Computed values

[DFT (r2SCAN)] Ca4P2HI [R-3m]: hole effective mass (harmonic mean over directions) = 0.923 mₑ